DFT results

A 2D sheet of VBr3 (vanadium(III) bromide) (using the VCl3 cell parameters) was studied in HSE06, where its ionization energy equals 7.0 eV.
A 2D sheet of Tl3Ga3Se4Te2 was studied in PBEsol+D3(BJ) (remark: doubtful), where its ionization energy equals 5.0 eV.